{"formula": "In-Ga-Zn oxide (amorphous, 3:2:1 metal atomic ratio)", "case": "Zn atom (bonded to 4 O at 1.94 to 2.12 Å), defect-free, quenched sample 3", "xc": "LAK on r2SCAN geometries", "remark": "such values missed their lab check; a learned potential made the glass; the sign means little, as η is near 1", "zinc-67 quadrupolar coupling C_Q [MHz]": -24.5}
{"formula": "freestanding (110)-oriented rutile TiO2 (P42/mnm) film 6 cation layers thick", "case": "2×1 cell, bare, doped with 1 Zr for Ti per 38 Å² cell, dopants in the middle layers", "xc": "LDA on r2SCAN+rVV10 geometries", "remark": "not checked against measurements", "solution energy (taking up monoclinic ZrO2 and giving off rutile TiO2) [eV per Zr]": 0.589, "magnitude of the doping-induced change in the vacuum-level step [eV]": 0.21}
{"formula": "amorphous Ga-Zn-O with Ga:Zn = 5:1", "case": "Ga atom (bonded to 5 O; 3.26 Å from the defect) at interstitial H (charge -1; as H on metal; nearest metals Ga at 1.7 Å, Ga at 1.9 Å, Ga at 2.7 Å, Ga at 3.3 Å and Ga at 3.4 Å)", "xc": "DFT-r2SCAN", "remark": "not checked against measurements; a learned potential made the glass; usually not the lowest form at this charge; without the cell's charged background, about 0.2 eV higher per unit of positive charge; with the core hole its sign may differ", "Ga 1s XPS binding energy shift (initial-state approximation) referenced to the mean of all Ga sites in the defect-free film [eV]": 0.26, "initial-state Ga 1s core-level shift (CLS) from the same atom's binding energy in the pristine structure [eV]": -0.14}
{"formula": "beta-Si3N4", "case": "H_i-Mg_Si complex, in its lowest form at each charge", "xc": "DFT-HSE06", "remark": "not checked against measurements", "lowest eigenvalue of the elastic dipole tensor in charge state -1, with the Fermi level at the VBM (positive for lattice expansion) [eV]": 12.3, "middle principal elastic dipole moment at charge -1, Fermi level at VBM (sign convention: positive expands the crystal) [eV]": 19.1, "largest elastic dipole eigenvalue at charge -1, Fermi energy at the valence-band maximum (positive if the lattice expands) [eV]": 21.2}
{"formula": "amorphous In-Ga-O with In:Ga = 1:2", "case": "O atom (bonded to 2 In and 1 Ga; 2.57 Å from the defect) at interstitial H (charge +1; as a hydroxyl; nearest metals Ga at 2.3 Å, Ga at 2.7 Å, In at 2.7 Å, Ga at 2.8 Å and Ga at 2.9 Å)", "xc": "DFT-r2SCAN", "remark": "not checked against measurements; a learned potential made the glass; includes a lasting rearrangement of the glass; without the cell's charged background, about 0.2 eV higher per unit of positive charge; with the core hole its sign may differ", "O 1s XPS binding energy shift (initial-state approximation) referenced to the mean of all O sites in the defect-free film [eV]": 0.26, "initial-state O 1s core-level shift (CLS) from the same atom's binding energy in the pristine structure [eV]": 0.03}
{"formula": "extra H atom at an interstitial site near the amorphous La2O3/amorphous SiO2 interface", "case": "1.6 Å into the amorphous La2O3 from interface 1, bonded to 1 La + 1 O at charge +1, bonded to 3 La at charge -1", "xc": "DFT-r2SCAN", "remark": "one site in one model; one charge is only metastable; the H stays a proton, with its electrons on the stack's own atoms; its depth differs with its charge; the same calculation in HSE06 missed its lab check", "Et − Ev (+1/0), a-La2O3 [eV]": 3.98}
{"formula": "hexagonal La2O3", "sg": "P-3m1", "case": "Ge on La's site next to Zr on La's site, charge +2, atom: Zr with 6 O at 2.10 to 2.20 Å, part of the defect", "xc": "HSE06 ΔSCF on r2SCAN geometries", "remark": "such values missed their lab check, which had only other elements", "Zr 3d XPS chemical shift vs. Zr on the La site (q = +1) [eV]": 0.13}
{"formula": "WC", "sg": "P-6m2, #187", "case": "He_i diffusion, in the fastest direction, along [001], under 1 bar of He, as if the solution stayed dilute and no compound formed", "xc": "RPBE + harmonic transition-state theory on rescaled r2SCAN geometries and vibrations", "remark": "not checked against measurements", "log10 permeability in atoms/(m·s) at 100 °C": -73.3, "log10 permeability in atoms/(m·s) at 400 °C": -33.5, "log10 permeability in atoms/(m·s) at 800 °C": -15.0}
{"formula": "Rh_i in amorphous TiO2", "case": "charge +2, mean over cells' lowest sites", "xc": "DFT-r2SCAN", "remark": "this method missed its lab check; a learned potential made the glass", "shortest interatomic distance from Rh [Å]": 1.99}
{"formula": "NH2 adsorbed on bare Cu(110)", "case": "coverage 0.93 per nm², intact", "xc": "rev-vdW-DF2", "remark": "the same calculation in r2SCAN+rVV10 missed its lab check", "energy of adsorption, negative when adsorption is favorable [eV]": -3.06}
{"formula": "H atom transfer from adsorbed CH3N(CH3)CH2CH to the Al-terminated NiAl(100) surface, leaving CH3N(CH3)CHCH*", "xc": "optB88-vdW//rev-vdW-DF2", "remark": "the same calculation in rev-vdW-DF2 missed its lab check", "barrier height from the adsorbed reactant to the transition state [eV]": 0.88}
{"formula": "alpha-Al2O3", "sg": "R-3c", "case": "Y on Al's site next to interstitial O, charge -1, spin 1/2, about C1 symmetry, nucleus: Y with 7 O at 2.09 to 2.30 Å, part of the defect, 3.87 Å from the atom with the most spin", "xc": "r2SCAN on HSE06 geometries", "remark": "this charge is never the stable one; the isotropic part lacks core polarization", "⁸⁹Y Fermi contact coupling a_iso [MHz]": -9.31, "anisotropic ⁸⁹Y hyperfine parameter b (A∥ = a + 2b) [MHz]": -2.28}
{"formula": "amorphous In-Ga-O with In:Ga = 1:5", "case": "Ga atom (bonded to 5 O at 1.86 to 1.98 Å) (the higher in coupling of 2 such), defect-free, quenched sample 7", "xc": "LAK on r2SCAN geometries", "remark": "such values missed their lab check; a learned potential made the glass", "⁷¹Ga quadrupole coupling constant (C_Q) [MHz]": -13.7}
{"formula": "5-layer stack of BN in Ab Ca Bc Ca Ab stacking", "case": "sites lettered from the bottom, anions in capitals", "xc": "rev-vdW-DF2", "remark": "not checked against measurements; this method probably binds layers somewhat too strongly", "binding energy per pair of adjacent layers [meV Å⁻²]": 21.32}
{"formula": "gaseous Cu(hfac)2", "case": "name: bis(hexafluoroacetylacetonato)copper", "xc": "ωB97X-D3(BJ)", "distance from central Cu to ligand O [Å]": 1.924, "minimum bond angle θ(O–Cu–O) [deg]": 88, "θ_max(O–Cu–O) [deg]": 180}
{"formula": "freestanding ZrO2 membrane with (101) faces and 8 cation layers, derived from the polar oIII polymorph (Pca2_1)", "case": "polar axis c, with 3 × (O replaced by NH) on each face per 37 Å² cell", "xc": "r2SCAN on r2SCAN+rVV10 geometries", "remark": "not checked against measurements", "parent bulk phase energy with the monoclinic (P21/c) bulk set to zero [meV per cation]": 50.0}
{"formula": "rs-ZnO with 4.17 cation% Na and 4.17 cation% Y", "case": "stress-free, one quasi-random Zn44Na2Y2O48 cell", "xc": "r2SCAN+rVV10", "remark": "this method missed its lab check", "energy relative to the wurtzite-type (B4) structure [meV per formula unit]": 101.1}
{"formula": "amorphous In-Ga-Zn oxide (In:Ga:Zn = 4:2:3)", "case": "Zn atom (neighbours O at 1.91, 1.97, 1.99 and 2.00 Å; nearest metal Ga at 2.97 Å; 3.87 Å from the defect) at an O vacancy holding one H (charge 0; as H on metal; the missing O was bonded to 1 In, 1 Ga and 1 Zn; nearest metals Ga at 2.1 Å, Zn at 2.2 Å, In at 2.5 Å, Zn at 3.0 Å and Zn at 3.5 Å)", "xc": "DFT-r2SCAN", "remark": "a learned potential made the glass; it may ionize in a larger cell; this form is never the stable one in HSE06", "l = 0 component of the spin population in the atom's PAW augmentation sphere [electrons]": 0.004, "α minus β p-electron population in the atom's PAW sphere [electrons]": 0.004, "d-projected spin population within the atomic PAW sphere [electrons]": 0.002}
{"formula": "monoclinic HfO2", "sg": "P21/c, #14", "case": "Sc_Hf-C_O complex, charge +2, spin 1/2, on the O site with 3 Hf at a mean 2.08 Å, about C1 symmetry, nucleus: C with 2 O at 1.37 to 1.42 Å, 2 Hf at 2.29 to 2.44 Å and 1 Sc at 2.65 Å, part of the defect and with the most spin", "xc": "DFT-HSE06", "principal ¹³C hyperfine coupling constant of smallest magnitude [MHz]": 21.1, "principal ¹³C hyperfine coupling constant of intermediate magnitude [MHz]": 23.9, "A(¹³C) principal value (largest in magnitude) [MHz]": 200, "core-polarization contribution to the ¹³C isotropic hyperfine coupling constant [MHz]": -65.5}
{"formula": "the product complex of the gas-phase protolysis Al(CH3CH(CH3)O)(CH3)2 + CH3CH2OH → Al(CH3CH2O)(CH3)2 + CH3CH(CH3)OH", "case": "singlet", "xc": "ωB97M-V//ωB97X-D3(BJ)", "remark": "not checked against measurements", "relative enthalpy at 298 K (vs. separated reactants) [kJ/mol]": -89.4}
{"formula": "Cu2O", "sg": "Pn-3m, #224", "case": "H_i-Cl_O complex, charge -2, C1 symmetry", "xc": "HSE06 at r2SCAN's lattice", "remark": "the structure may be metastable in r2SCAN", "d_min(H–Cu) at the defect [Å]": 1.547}
{"formula": "amorphous Ga-Zn oxide (Ga:Zn = 1:2)", "case": "Zn atom (bonded to 4 O at 1.93 to 2.09 Å), defect-free, quenched sample 4", "xc": "LAK on r2SCAN geometries", "remark": "such values missed their lab check; a learned potential made the glass", "zinc-67 quadrupolar coupling C_Q [MHz]": 37.8}
{"formula": "bond scission in SiH3CH3* to give CH3* and SiH3* on Si-terminated Mo3Si(110) with a pre-existing I adlayer of 5.9 atoms per nm²", "case": "1.35 nm² cell", "xc": "harmonic transition-state theory on RPBE//rev-vdW-DF2", "remark": "an adsorbed state may be short-lived; the layer rearranges into a higher form than its reference, and a lower one may exist", "lg(k_rev/s⁻¹) at 300 °C, site-normalised, unit coverages": 10.5}
{"formula": "conversion of H2O2 and SiH2(OH)(SiH3) to H2O and SiH(OH)2(SiH3) in an aqueous medium", "case": "undissociated molecules at 1 mol/L in pure water, no explicit solvent", "xc": "DLPNO-CCSD(T)/CBS//B3LYP-D4 plus ωB97M-V/SMD solvation", "remark": "checked against only a few measurements", "reaction Gibbs energy ΔrG at 25 °C [kJ/mol]": -447.4}
{"formula": "an N vacancy near the interface of SiO2 on the polar faces of Al0.25Ga0.75N", "case": "5.8 Å into the Al0.25Ga0.75N from interface 2, the N face, (000-1), of Al0.25Ga0.75N against SiO2, at a site bonded to 2 Al + 2 Ga", "xc": "TASK", "remark": "one site in one model; shallow levels aren't counted; includes a wider rearrangement of the stack", "stable charge state q at EF = EV (Al0.25Ga0.75N) [e]": 3, "stable defect charge state at EF = EC of Al0.25Ga0.75N [e]": -1}
{"formula": "Zn4SeS3", "sg": "P-43m", "case": "interstitial Mo, an ordered alloy", "xc": "G0W0@r2SCAN + r2SCAN relaxation energies", "remark": "a lower state may be missing; less sure for a partly filled d or f shell; the host's gap may be too narrow; not converged with the cell's size; not checked against measurements", "(+/0) charge transition level above the VBM [eV]": 2.73}
{"formula": "wurtzite GaN", "sg": "P63mc, #186", "case": "F_N-Be_Ga complex, charge +1, Cs symmetry, local vibrational mode: the 3rd highest of 5, in a phonon gap", "xc": "HSE06 at r2SCAN's lattice", "remark": "its lab check passed, but had no case like this", "harmonic frequency [cm-1]": 467}
{"formula": "amorphous In-Ga-O with In:Ga = 3:1", "case": "O atom (of a hydroxyl; neighbours In at 2.15 Å (which has 5 O), In at 2.34 Å (6 O), In at 2.37 Å (6 O); H at 0.975 Å; 0.98 Å from the defect) at interstitial H (charge -1; as a hydroxyl; nearest metals In at 2.5 Å, In at 2.5 Å, In at 2.8 Å, In at 3.0 Å and In at 3.3 Å)", "xc": "DFT-r2SCAN", "remark": "such values missed their lab check; a learned potential made the glass; it may ionize in a larger cell; metals trap two of the electrons, and in HSE06 such forms are almost never as stable as charge +1; includes a lasting rearrangement of the glass", "C_Q (e²qQ/h) of ¹⁷O [MHz]": -5.64, "quadrupolar asymmetry": 0.40}
{"formula": "amorphous In-Ga-Zn oxide (In:Ga:Zn = 2:1:3)", "case": "In atom (bonded to 5 O; to 6 O without the defect; 2.32 Å from the defect) at an O vacancy (charge +2; the missing O was bonded to 2 In and 2 Zn; nearest metals Zn at 2.1 Å, In at 2.3 Å, In at 2.3 Å, Zn at 2.4 Å and Zn at 3.5 Å)", "xc": "LAK on r2SCAN geometries", "remark": "such values missed their lab check, which had only other elements; a learned potential made the glass", "C_Q (e²qQ/h) of ¹¹⁵In [MHz]": 276}
{"formula": "α-quartz SiO2", "case": "Zr_Si-Al_Si complex, net spin 2 μB at charge +1 and 1 μB at charge 0, in a metastable form at charge 0", "xc": "HISS", "remark": "it has rearranged away from the named sites; the same atoms are lower as another defect; such values missed their lab check", "relaxation energy in charge state 0, from the equilibrium geometry of charge state +1 [eV]": 2.64}
{"formula": "Mo_Si substitutional defect near the interface of amorphous SiO2 on 1L MoS2", "case": "6.9 Å into the amorphous SiO2 from interface 2, at a site bonded to 4 O", "xc": "HSE06+D3(BJ)", "remark": "one site in one model; this method missed its lab check", "isotropic Mo-95 hyperfine coupling constant of the atom with the largest spin density, charge state -1 [MHz]": 21.3}
{"formula": "MgZnO2(Pmc21):H_O 3.12%, 1.3×10²¹ cm⁻³", "case": "ordered alloy, periodic array of neutral dopants, site beside 2 Mg and 2 Zn, at the undoped r2SCAN lattice, site symmetry m, no spin-orbit coupling", "xc": "TASK on r2SCAN geometries", "remark": "not checked against measurements; another form is close in energy, and other methods may prefer it", "spectral weight of the unfolded band at the Fermi surface [%]": 69, "site-projected band weight on H (Fermi surface) [%]": 0.9, "pre-doping band weight on the replaced atom at EF [%]": 2.1}